DFT results

1. hexagonal tantalum diboride (space group No. 191), Li_{Ta}: r2SCAN partial charge on lithium from Bader analysis 0.88 e, Li magnetic moment 0 μ_B, V_rel -2.6 Å^3, d_min(Li-B) 2.39 Å, d_min(Li-Ta) 3.08 Å
2. W (space group Pm-3n), Li on W's site, the lowest of the inequivalent sites: r2SCAN partial charge on lithium from Bader analysis 0.83 e, Li magnetic moment 0 μ_B, V_rel -3.2 Å^3, d_min(Li-W) 2.50 Å
3. hexagonal molybdenum monophosphide (space group No. 187), Li_{Mo}: r2SCAN partial charge on lithium from Bader analysis 0.86 e, Li magnetic moment 0 μ_B, V_rel 1.5 Å^3, d_min(Li-P) 2.49 Å, d_min(Li-Mo) 3.16 Å
4. wurtzite GaN (space group P63mc), B on Ga's site next to interstitial Li, charge +1, atom: Li with 5 N at 1.87 to 2.29 Å, 1 B at 2.11 Å and 5 Ga at 2.25 to 2.54 Å, part of the defect: r2SCAN ground-state partial charge on lithium from Bader analysis 0.81 e
5. cubic Mo3Al (space group No. 223), Li_{Mo}: r2SCAN partial charge on lithium from Bader analysis 0.83 e, Li magnetic moment 0 μ_B, V_rel -0.6 Å^3, d_min(Li-Mo) 2.50 Å, d_min(Li-Al) 2.71 Å
6. B4 zinc monoxide, Na_{Zn}-Li_{i}, charge 0, atom: Li with 3 O at 1.87 to 1.94 Å, 1 Na at 2.41 Å and 5 Zn at 2.43 to 2.52 Å, part of the defect: r2SCAN ground-state partial charge on lithium from Bader analysis 0.83 e